At the LAK on r2SCAN geometries level, a Ga atom (neighbours O at 1.79, 1.86, 1.90 and 1.91 Å; nearest metal Ga at 3.10 Å; 6.5 Å from the defect) at an O vacancy holding one H (charge 0; as H on metal; the missing O was bonded to 3 Ga; nearest metals Ga at 1.5 Å, Ga at 2.0 Å, Ga at 3.0 Å, Ga at 3.2 Å and Ga at 3.3 Å) in amorphous Ga2O3 (remark: not checked against measurements; a learned potential made the glass; the isotropic part lacks core polarization; this form is never the stable one in HSE06) shows a ⁶⁹Ga isotropic hyperfine coupling constant of 179 MHz, a ⁶⁹Ga principal hyperfine coupling (smallest in magnitude) of 172 MHz, a ⁶⁹Ga hyperfine coupling A_yy (intermediate-magnitude principal value) of 172 MHz and a principal ⁶⁹Ga HFCC (largest in magnitude) of 192 MHz.